First-principles data

Compound & Functional & Remark & Adsorption energy from the free atom (negative if bound) [eV] \\
\hline
isolated Mo(ads) on biaxially strained Cu(100) (ε = −1.5%, compressive) & RPBE & the same calculation in r2SCAN+rVV10 missed its lab check on metal adatoms & -2.167 \\
a single Cu adatom on one layer of pseudomorphic Cu on Ru(0001) & DFT-PBEsol & the same calculation in r2SCAN+rVV10 missed its lab check on metal adatoms; the added element's arrangement is assumed & -3.189 \\